DFT results

PdCu7 (Fm-3m), Ag substituting for Pd, 1 in 4
functional: r2SCAN
substitution energy: 0.95 eV

Zr3NiLiCuAl3 (#190)
functional: MACE-MPA-0 (machine-learned potential)
bulk modulus K: 110 GPa